Computed values

Zn2PN3 in #36 by DFT-r2SCAN => ε∞ (r2SCAN) 5.01
Al2SbP in I-42d, gap: own, wavelength: 589, thickness: 500 by r2SCAN with independent particles and r2SCANh's gap, where absorption reaches 1 per μm (remark: 1.03 eV above the gap) => photon energy at which the absorption coefficient reaches 1 μm⁻¹ 2.97 eV